Calculated properties

Formula; Symmetry; Method; ε′(633 nm); Absorptive part ε2 of the complex permittivity for 633 nm light
InAu8Ge2; C2/m, #12; r2SCAN; -17; 22
Sc3AuN; C2/c; r2SCAN; 5.4; 11
GaAg5; C2/m, #12; r2SCAN; -18; 8.8
Sn4Ir3RhSr2; P-4m2, #115; r2SCAN; -6.0; 14
HgHo; Pm-3m, #221; r2SCAN; 1.7; 16
Ga4Ru5Mo; P4/mmm, #123; r2SCAN; 5.9; 20
ZnNi2Nb; P4/mmm, #123; r2SCAN; -8.8; 23
UBN; Cmcm, #63; r2SCAN; 5.0; 20
AuNi4La2P3; P-4m2, #115; r2SCAN; 3.1; 15
Au2Ag2Mg3; C2/m, #12; r2SCAN; -14; 12
Ti2CAs; R3m; r2SCAN; 3.8; 19
Sr2RhAu; P21/m; r2SCAN; 1.1; 15
Au2Zr3; P4/mmm, #123; r2SCAN; -6.6; 16
Ba2Si3; Cmcm, #63; r2SCAN; 4.0; 5.2
Pd3SrSi; P4/nmm, #129; r2SCAN; -3.1; 20
Pd2Ni4Sc2B; P4/mmm, #123; r2SCAN; -0.29; 29
Hf6N5; C2/m; r2SCAN; -10; 27
argentic oxide; P42/mmc, #131; r2SCAN; 3.7; 0.46
Zn7Cu2; P-31m, #162; r2SCAN; -28; 23
ordered Mg0.5Zn4.5Ag; P6/mmm, #191; r2SCAN; -24; 30
Au6Pd2Hf; C2/m, #12; r2SCAN; -0.57; 19
Sr2MgAg4Sn3; P-4m2; r2SCAN; -4.1; 10
Ir2Sc7S2; Imm2, #44; r2SCAN; 1.0; 13
Mg8Ga2Ge; C2/m; r2SCAN; -10; 36